| Formula | Symmetry | Functional | Total magnetic moment per atom [μ_B/atom] |
|---|---|---|---|
| Fe3Ir13 | Amm2 | r2SCAN | 0.00 |
| Ga8BiSb7 | F-43m | r²SCAN+rVV10 | 0.00 |